DFT results

## CsAlTe2 in C2/c, monoclinic
r2SCAN meta-GGA results
formation energy from the elements: -1.02 eV per atom